DFT results

* BeGeN2 (P21): HSE formation energy -0.69 eV per atom
* Hf10AuC8S3 (No. 12): r²SCAN formation energy -1.16 eV per atom
* CuSi2P3 (No. 36): r²SCAN formation energy -0.26 eV per atom
* ThSiC2 (No. 61): r²SCAN formation energy -0.12 eV per atom